Computed values

DFT (PBEsol) predicts that the W_Si defect in wurtzite-stannite MgCu2SiSe4 (doped with 12.5% tungsten) has a net spin magnetization integrated over the cell of 2 μB and a highest spin moment of any atom of 1.107 μB.
DFT (PBEsol) gives the Zr_Zn defect in gahnite (ZnAl2O4) (1-in-8 replacement) (remark: doubtful: the moment doesn't fit the electron count, so bands are partly filled on this k-mesh) a net spin magnetization integrated over the cell of 1.481 μB and a highest spin moment of any atom of 0.556 μB.